First-principles data

formula; symmetry; case; theory; remark; result
KNa2Sb; Fm-3m; +1.6% biaxial strain in the (001) plane; LDA; -; "E(ε) − E(0) 1.438 meV per atom; ⟨σ_∥⟩ (tension positive) 0.618 GPa"
Sb2ScAlO6; R3m; +2.25% shear strain between [1-100] and [0001]; PET-MAD-S 1.6 (machine-learned potential); -; "E(ε) − E(0) 0.452 meV per atom; shear stress 0.536 GPa"
ordered In₀.₅Al₀.₅N; No. 156; under uniaxial strain of -1.5% in the [0001] direction; PBEsol; -; "E(ε) − E(0) 2.361 meV per atom; uniaxial normal stress (compression negative) -3.707 GPa"
In4TeSe2S; Cm; -4.5% biaxial strain in the (100) plane; r2SCAN+D3(BJ); -; "E(ε) − E(0) 34.78 meV per atom; ⟨σ_∥⟩ (tension positive) -4.331 GPa"
ordered Mg₀.₇₅Zn₀.₂₅O; No. 221; biaxially strained by +2% in the (001) plane, cell otherwise fixed; PET-MAD-S 1.6 (machine-learned potential); -; "E(ε) − E(0) 8.323 meV per atom; ⟨σ_∥⟩ (tension positive) 6.692 GPa"
AgKSe; No. 129; applied [001]–[110] shear of +1.8%; r2SCAN; -; "E(ε) − E(0) 0.326 meV per atom; shear stress 0.223 GPa"
MnGaGe; P4/nmm; -2.4% uniaxial strain along [100]; AM05; doubtful; E(ε) − E(0) 2.683 meV per atom
AlB5N6; P3m1; +0.75% biaxial strain in the (0001) plane; r2SCAN; -; "E(ε) − E(0) 1.775 meV per atom; ⟨σ_∥⟩ (tension positive) 6.348 GPa"
B₂NP; No. 160; biaxially strained by +4.5% in the (101̄0) plane, cell otherwise fixed; r2SCAN; -; "E(ε) − E(0) 59.62 meV per atom; ⟨σ_∥⟩ (tension positive) 21.97 GPa"
Ag₂MgSiSe₄; No. 121; uniaxial [001] strain of +3%, laterally clamped; TM; -; "E(ε) − E(0) 4.566 meV per atom; uniaxial normal stress (compression negative) 2.001 GPa"
skippenite (Bi2Se2Te); R-3m; -1.5% biaxial strain in the (0001) plane; rVV10; -; "E(ε) − E(0) 3.219 meV per atom; ⟨σ_∥⟩ (tension positive) -1.090 GPa"
2H-CuYO₂; -; biaxially strained by +1.6% in the (101̄0) plane, cell otherwise fixed; PET-OMat-S (machine-learned potential); -; "E(ε) − E(0) 7.700 meV per atom; ⟨σ_∥⟩ (tension positive) 4.710 GPa"